Simulation summary

* CH$_3$CH$_2$I(ads) → C$_2$H$_5$(ads) + I(ads) on Ir(111) at a PF$_3$ precoverage of 2.9 nm⁻², 1.03 nm² surface supercell: RPBE//rev-vdW-DF2 (remark: any barrier to entering the layer is left out) energy of the transition state relative to the gas-phase reactant 0.76 eV
* cubic diamond (carbon), Au at a substitutional site (AuC), μ$_{tot}$(q = +2) = 1 μB, μ$_{tot}$(q = +1) = 2 μB: r²SCAN (remark: the spin is unsure; such energies were too low in their lab check) vertical emission energy if radiative (electron capture at charge +2) 3.94 eV, vertical photoionization energy (hole release from charge +2) 0.42 eV
* glassy InGaZnO$_4$, O atom (bonded to 2 Ga and 1 Zn; 3.98 Å from the defect) at an O vacancy holding one H (charge -1; as H on metal; the missing O was bonded to 2 In and 2 Zn; nearest metals Zn at 1.8 Å, Zn at 2.0 Å, In at 2.1 Å, In at 2.6 Å and Zn at 3.8 Å): r²SCAN (remark: such values missed their lab check; a learned potential made the glass; it may ionize in a larger cell; metals trap two of the electrons, and in HSE06 such forms are almost never as stable as charge +1) quadrupole coupling C_Q of ¹⁷O 5.36 MHz, field-gradient asymmetry η 0.61
* reaction Pt(CH2CHCH2)2* → Pt(CH2CHCH2)(CH2CHCH)* + H* on Si-terminated PtSi(011) (axes b < a < c) precovered with 2.5 H per nm², 1.58 nm² surface supercell: optB88-vdW//rev-vdW-DF2 (remark: the same calculation in rev-vdW-DF2 missed its lab check on clean surfaces' barriers; the barrier may be too low, as DFT didn't follow the whole path) activation barrier from the adsorbed reactant 0.94 eV, energy of the transition state relative to the gas-phase reactant -2.85 eV, energy of the transition state less that on the clean surface, both relative to the gas 0.05 eV
* amorphous phase of In-Ga-Zn-O with 4:1:1 cation stoichiometry, In atom (bonded to 6 O; to 7 O without the defect; 2.55 Å from the defect) at an O vacancy (charge +2; the missing O was bonded to 4 In; nearest metals In at 2.0 Å, In at 2.6 Å, In at 2.6 Å, In at 2.7 Å and In at 3.6 Å): r²SCAN (remark: such values missed their lab check, which had only other elements; a learned potential made the glass; includes a lasting rearrangement of the glass; the sign means little, as η is near 1) quadrupole coupling C_Q of ¹¹⁵In 139 MHz, field-gradient asymmetry η 0.94
* monoclinic zirconia [P2$_1$/c, no. 14], Sc–Y complex (ScZr–YZr), charge -1, spin 1/2, about C1 symmetry, nucleus: Zr with 7 O at 2.06 to 2.29 Å, 4.88 Å from the atom with the most spin: PBEsol on HSE06 geometries (remark: this charge is never the stable one; the isotropic part is numerically unsure by about 3 MHz; the isotropic part lacks core polarization) isotropic ⁹¹Zr hyperfine coupling a -0.66 MHz
* amorphous In-Zn mixed oxide with a molar In-to-Zn ratio of 1:2, O atom (bonded to 1 In and 3 Zn; 2.62 Å from the defect) at an O vacancy holding one H (charge +1; as H on metal; the missing O was bonded to 4 Zn; nearest metals Zn at 1.8 Å, Zn at 1.8 Å, Zn at 2.0 Å, Zn at 2.4 Å and Zn at 3.1 Å): HSE06 on r2SCAN geometries (remark: such values missed their lab check; a learned potential made the glass) quadrupole coupling C_Q of ¹⁷O -3.43 MHz
* a-Al$_2$O$_3$-coated a-InGaZnO$_4$, O atom (bonded to 3 Al at 1.77 to 1.95 Å; 2.9 Å from the defect's centre; 2.7 Å into the amorphous Al2O3 from the interface) at an O vacancy with added S (charge 0; 5.3 Å into the amorphous Al2O3 from the interface) in a stack: PBEsol ΔSCF on HSE06 geometries (remark: atoms' shifts narrowly missed their lab check; one small model of the interface) core-level O 1s binding-energy shift (relative to the same atom without the defect) -0.22 eV, initial-state part of the O 1s shift (relative to the same atom without the defect) -0.03 eV, final-state (screening) part of the O 1s shift (relative to the same atom without the defect) -0.19 eV
* one extra Ni atom in carbon-doped silicon oxide (SiCOH) with a 1:3 methyl-to-Si ratio, 0 charge state, average over supercells: HSE06 on r2SCAN geometries (remark: not checked against measurements; the glass is a bond-switching model) barrier to migrate 10 Å from its lowest site 1.20 eV
* gas-phase proton-transfer reaction HfH$_2$F$_2$ + H$_2$ → HfH$_3$F + HF: ωB97X-D3(BJ) reaction entropy at 298 K and 1 bar 16.8 J/(mol K), zero-point contribution to the reaction enthalpy 7.3 kJ/mol
* regular Si-Si bond near the SiO$_2$/relaxed Si$_{0.5}$Ge$_{0.5}$(001) interface, 0.7 Å into the Si0.5Ge0.5 from interface 2, at a site bonded to 1 Ge + 1 O + 2 Si: HSE (remark: one site in one model) net spin moment (charge state 0) 0.00 μB, shortest distance across the site, Si-Si (charge state 0) 2.44 Å
* fluorinated (111)-oriented slab of bixbyite Y$_2$O$_3$ with 3.1 × 10¹⁴ fluorine atoms per cm², reaction Y* + F* + HNMe2(g) → Y(NMe2)* + HF(g) at a top Y atom (originally bonded to 3 O and 3 F), surface unit cell of 1.94 nm²: r2SCAN+rVV10 (remark: not checked against measurements) reaction energy of the ligand's uptake 2.02 eV
* bare (110)-oriented Mo, band of the antisymmetric C-H stretch of CH3 bonded to C (one mode per cell) at the reacting site before the step Et* + H* → C2H6 (earlier: C2H6 dissociates at a bond to H), 1.1 nm² supercell: GGA-PBEsol (remark: not checked against measurements) infrared intensity (per cell, field normal to the surface) 0.0 km/mol
* OH on S's site in free-standing monolayer SnS (puckered): HSE (remark: such sites, shapes and spins missed their lab check) net spin moment (charge +1) 0.0 μB, net spin moment (charge 0) 1 μB, net spin moment (charge -1) 0.0 μB, net spin moment (charge -2) 1 μB
* amorphous HfO2 with 6.7 F per nm², C atom (bonded to O and 2 C; one of 2 alike) of intact adsorbed acetylacetone (enol), coverage 0.84 per nm²: HSE06 ΔSCF on r2SCAN+rVV10 geometries (remark: not checked against measurements; one small patch, and a learned potential made the glass; the surface is metastable, as it has a lower form; less sure, as electrons probably drifted into a level that the hole pulls down) core-level C 1s binding-energy shift (relative to C bonded to O and 2 C in gaseous Hacac, C-O 1.25 Å, C-C 1.43 to 1.50 Å) 0.77 eV
* ordered AlSb$_{0.5}$As$_{0.5}$ [P$\bar{4}$m2, no. 115], Si-on-Sb substitution (SiSb), ordered alloy: HSE (remark: not checked against measurements) highest stable charge 0.00 e, lowest stable charge -1 e